Calculated properties

## Cu(111) (clean surface), reaction Hf(OtBu)4 → C16H35HfO4* + H* (by C-H scission; Hf(OtBu)4 = tetrakis(tert-butoxo)hafnium) at a full inhibitor layer of ethanol (bound by EtOH → C2H5O* + ½ H2; 4.7 per nm²), less one molecule per cell,, A = 1.48 nm², P = 10 Pa
transition-state theory on rev-vdW-DF2//r2SCAN+rVV10 results
remark: not checked against measurements; assumes that the H is carried off; the inhibitors move aside, over an unknown barrier; with estimated vibrations
log10 of the net rate per site in s⁻¹, ignoring competing reactions (150 °C): -15.3
log10 of the net rate per site in s⁻¹, ignoring competing reactions (250 °C): -13.4
log10 of the net rate per site in s⁻¹, ignoring competing reactions (350 °C): -12.1

## amorphous SiO<sub>2</sub> surface bearing 4.1 OH groups per nm², reaction O-H* + HfI4 → O-HfI3* + HI at a full inhibitor layer of butylphosphonic acid (bound by BuPO3H2 + OH* → PC4H10O3* + H2O; 3.4 per nm²), less one molecule per cell,, A = 1.45 nm², P = 10 Pa
transition-state theory on rev-vdW-DF2//r2SCAN+rVV10 results
remark: not checked against measurements; an unconfirmed saddle; one patch of a glass that a learned potential made; the separated products may be too high; the slab has a lower form; with estimated vibrations
log10 of the net rate per site in s⁻¹, ignoring competing reactions (150 °C): -3.8
log10 of the net rate per site in s⁻¹, ignoring competing reactions (250 °C): -0.4
log10 of the net rate per site in s⁻¹, ignoring competing reactions (350 °C): 1.8